Calculated properties

| Formula | Space group | System | Method | Remark | Result |
|---|---|---|---|---|---|
| PtNO2F6 | Cmmm, No. 65 | 4.5 GPa | r²SCAN+D3(BJ) | - | density of electronic states g(E) within roughly 0.2 eV on either side of the Fermi level 0.515 states/eV per atom; spin polarization around the Fermi energy -93.28 %; largest on-site spin moment 0.408 μ_B |
| Ti4CuAgAl6 | C2/m, No. 12 | - | EAM (force field) | doubtful: it relaxed to a cell whose proportions differ from the given one's by over 8%; without LO-TO splitting | highest optical phonon frequency at Γ 305 cm-1 |
| KLi2Sb | R3m, No. 160 | - | LDA | doubtful | hole effective mass (harmonic mean over directions) 0.413 mₑ |
| MgTlBiCl6 | P312 | -1.2% biaxial strain in the (11-20) plane | PET-OMat-S (machine-learned potential) | - | V/N 32.0 Å^3/atom |
| Ba2OsO6 | P-3m1, No. 164 | - | r²SCAN+D3(BJ)-ATM | doubtful: it includes the strain energy of another functional's geometry | formation enthalpy -2.16 eV/atom |
| Cu2Ga2SeTe3 | C2 | -3.6% biaxial strain in the (001) plane | PET-OMat-S (machine-learned potential) | - | lowest zone-center optical phonon frequency (negative if imaginary) 49.15 cm-1 |
| WMo5 | P-3m1, No. 164 | - | r2SCAN | - | crystal density 11.71 g/cm3; mean NN distance 2.729 Å; a 4.456 Å; c-axis lattice parameter 5.471 Å; mean distance between the tungsten site and the 8 closest atoms 2.732 Å |
| W3In | Pm-3n, No. 223 | - | MACE-MPA-0 (machine-learned potential) | without LO-TO splitting | highest optical phonon frequency at Γ 190 cm-1 |